Computed values

crystal  system  method  remark  result
interstitial H in a non-crystalline Al-Sn-Zn mixed oxide (Al:Sn:Zn = 1:2:4 by moles of metal)  average over sites, Fermi energy at the conduction band bottom, with respect to ½H2  HSE06  a learned potential made the glass; not checked against measurements  formation energy (charge +1) -0.49 eV; formation energy (charge -1, counting only the hydride at -1) 0.77 eV
atomic Ta on Al3Ta(110), Al termination, precovered by 17.9 Ta per nm²  slab cell with a surface area of 1.4 nm²  optB88-vdW//rev-vdW-DF2  the same calculation in rev-vdW-DF2 missed its lab check on clean surfaces  formation energy (against Ta(s)) 0.21 eV; change in adsorption energy from the clean surface (positive if weaker) -1.94 eV
Ru(CH3CH(CH2)CH3)Cl3 adsorbed on Al/Ru-terminated RuAl(110)  -  RPBE//rev-vdW-DF2  the same calculation in rev-vdW-DF2 missed its lab check  formation energy (against Ru(s), CH4(g), HCl(g) and H2(g)) 1.91 eV
Ni(CO) adsorbed on Si-terminated NiSi2(111) precovered with 15.6 Ni per nm²  slab cell with a surface area of 1.15 nm²  r2SCAN+rVV10//rev-vdW-DF2  the same calculation in rev-vdW-DF2 missed its lab check on clean surfaces  formation energy (against Ni(s), CH4(g), H2O(g) and H2(g)) 1.70 eV; change in adsorption energy from the clean surface (positive if weaker) 0.57 eV
arsenic vacancy (V_As) close to the interface of indium-terminated InAs(001) with Al2O3  2.0 Å into the InAs from interface 1, the upper cation-terminated (001) face of InAs against Al2O3, at a site bonded to 4 In, Fermi level at the VBM of InAs, against grey As  HISS  one site in one model; includes a wider rearrangement of the stack; not checked against measurements  formation energy (charge -2) 5.66 eV
N(CH3)2 adspecies on the Al termination of Ni2Al3(10-11)  -  rev-vdW-DF2  this method missed its lab check  formation energy (against CH4(g), NH3(g) and H2(g)) 0.33 eV
interstitial H near the a-Al2O3/a-SiO2 interface  z = 3.0 Å into a-Al2O3 (z = 0 at interface 1), nearest bonded atoms 1 O at q = +1 and 2 Al at q = -1, εF = ε_VBM of a-Al2O3, μ set by molecular H2  HSE06  one site in one model; includes a wider rearrangement of the stack; the H stays a proton, with its electrons on the stack's own atoms; not checked against measurements  formation energy (charge 0) 1.58 eV
atomic H on the (110) facet of RuSi in the CsCl structure, Ru/Si-terminated, precovered with 8.2 Cl per square nanometre  slab cell with a surface area of 0.97 nm²  RPBE//rev-vdW-DF2  the same calculation in rev-vdW-DF2 missed its lab check on clean surfaces; the surface itself rearranges; the layer rearranges into a lower form than its reference; the search may have missed a lower arrangement of the layer  formation energy (against H2(g)) 0.24 eV; change in adsorption energy from the clean surface (positive if weaker) 0.33 eV
SiH3SiH2 on iPr-dad-precovered Co/Si-terminated CoSi(100) (0.6 iPr-dad/nm²)  1.56 nm² cell, iPr-dad: 1,4-diisopropyl-1,4-diazabutadiene  r2SCAN+rVV10//rev-vdW-DF2  the same calculation in rev-vdW-DF2 missed its lab check on clean surfaces; the slab's lower magnetic state isn't used  formation energy (against SiH4(g) and H2(g)) -2.98 eV
CH2C(CH)N adsorbate on Al/Cu-terminated η2-CuAl(001) slab (axes b < c < a)  -  r2SCAN+rVV10//rev-vdW-DF2  the same calculation in rev-vdW-DF2 missed its lab check; the surface itself rearranges  formation energy (against CH4(g), NH3(g) and H2(g)) 4.18 eV
monatomic oxygen adsorbed on the (211) facet of Rh after adsorption of ethyl-Cp groups to an areal density of 1.7 nm⁻²  slab cell with a surface area of 1.78 nm²  RPBE//rev-vdW-DF2  the same calculation in rev-vdW-DF2 missed its lab check on clean surfaces  formation energy (against H2O(g) and H2(g)) 0.18 eV
Al(N(CH3)2)3I adsorbed on Al-terminated D0₂₃-ZrAl3(110)  -  r2SCAN+rVV10//rev-vdW-DF2  the same calculation in rev-vdW-DF2 missed its lab check  formation energy (against Al(s), CH4(g), NH3(g), HI(g) and H2(g)) 1.29 eV
HCOO on Ru(10-15) in the presence of preadsorbed acac (1.8 ligands/nm²)  1.69 nm² cell, acac: acetylacetonate  optB88-vdW//rev-vdW-DF2  the same calculation in rev-vdW-DF2 missed its lab check on clean surfaces  formation energy (against H2O(g), CH4(g) and H2(g)) -0.20 eV
near-interface Si vacancy in SiO2/Si(111)  4-fold Si-coordinated site in Si, 8.0 Å away from interface 1, EF = EV(Si), μ from elemental Si  HSE06  one site in one model; a nearby site is lower; a lower state of another sort isn't counted; not checked against measurements  formation energy (charge -1) 4.90 eV
interstitial H near the interface of amorphous La2O3 on amorphous SiO2  4.2 Å into the amorphous SiO2 from interface 1, bonded to 1 O at charge +1, bonded to 1 Si at charge -1, Fermi level at the VBM of amorphous La2O3, against H2 molecules  HISS  one site in one model; not converged with the cell's size; its depth differs with its charge; not checked against measurements  formation energy (charge +1) -2.60 eV
Cl on O's site in amorphous In-Zn oxide (In:Zn = 1:5)  mean over sites, Fermi level at the conduction band minimum, against ½Cl2 and ½O2  HISS  a learned potential made the glass; not checked against measurements; some sites trap no further electrons  formation energy (charge +1) 1.37 eV
Ir(C2H4)(acac) on Ir(100)  acac: acetylacetonate  rev-vdW-DF2  this method missed its lab check  formation energy (against Ir(s), CH4(g), H2O(g) and H2(g)) 5.01 eV
O-site F in amorphous Ga-Zn mixed oxide ([Ga]:[Zn] = 1:1)  O site, originally CN = 4 with r(O–Ga) = 1.92, 1.96 Å and r(O–Zn) = 2.00, 2.21 Å, EC − EF = 0, w.r.t. ½F2 and ½O2  HISS  a learned potential made the glass; not checked against measurements; one site in one model  formation energy (charge -1) 0.19 eV
Ga vacancy near the interface of SiO2 on the polar faces of Al0.25Ga0.75N  3.9 Å into the Al0.25Ga0.75N from interface 2, the N face, (000-1), of Al0.25Ga0.75N against SiO2, at a site bonded to 4 N, Fermi level at the VBM of Al0.25Ga0.75N, against α-Ga  HISS  one site in one model; a hybrid's energy for a metal is a doubtful reference; not checked against measurements  formation energy (charge 0) 7.95 eV; formation energy (charge -1) 9.78 eV
interstitial carbon near the interface between nitrided SiO2 and 4H-SiC(11-20)  0.9 Å into the 4H-SiC from interface 2, bonded to 1 C + 2 Si at charge +2, bonded to 4 Si at charge -2, Fermi level at the VBM of 4H-SiC, against graphite  HSE06  one site in one model; the defect moves or rebonds away from this site; not converged with the cell's size; not checked against measurements  formation energy (charge -1) 7.38 eV; formation energy (charge -2) 9.34 eV
SiHI2 on Si-terminated tetragonal WSi2(112) with 6.4 preadsorbed Br atoms per nm²  slab cell with a surface area of 1.24 nm²  RPBE//rev-vdW-DF2  the same calculation in rev-vdW-DF2 missed its lab check on clean surfaces; the surface itself rearranges; the layer rearranges into a higher form than its reference, and a lower one may exist; the layer has a lower arrangement that the search missed  formation energy (against HI(g), SiH4(g) and H2(g)) 0.14 eV
PF on the Mo/Si-terminated (110) surface of tetragonal MoSi2  -  RPBE//rev-vdW-DF2  the same calculation in rev-vdW-DF2 missed its lab check  formation energy (against HF(g), PH3(g) and H2(g)) -0.89 eV
an O vacancy near the interface of amorphous HfO2 on amorphous Al2O3  4.1 Å into the amorphous Al2O3 from interface 1, at a site bonded to 3 Al, Fermi level at the VBM of amorphous HfO2, against O2 molecules  r2SCAN  one site in one model; not checked against measurements  formation energy (charge 0) 6.96 eV
SiH2I on the N(CH3)2-modified Mo3Si(110) slab (silicon termination, initial N(CH3)2 surface density 3.7 per nm²)  slab cell with a surface area of 1.35 nm²  rev-vdW-DF2  this method missed its lab check on clean surfaces; the search may have missed a lower arrangement of the layer  formation energy (against SiH4(g), HI(g) and H2(g)) -1.81 eV